First-principles data

crystal	symmetry	method	excess of the least direct gap over the band gap by DD-r2SCANH [eV]
PaRbO3	Pm-3m	DD-r2SCANH with spin-orbit coupling	0.48
α-potassium lutetium tungstate	-	DD-r2SCANH with spin-orbit coupling	0.02